First-principles data

At the r2SCAN+rVV10 level, Si2Cl6 adsorbed on bare TiN(100) (1.16 nm² cell) (remark: the adsorbed molecule has a nearly broken bond) shows a shortest distance from the molecule's Si to the surface's N of 1.84 angstrom, a shortest distance from the molecule's Cl to the surface's Ti of 2.43 angstrom, a shortest distance from the molecule's Si to the surface's Ti of 2.70 angstrom, a relative lengthening of the molecule's most elongated Cl-Si bond upon adsorption of 22 % and a net molecular charge in the adsorbed state (Bader partitioning) of -1.15 e.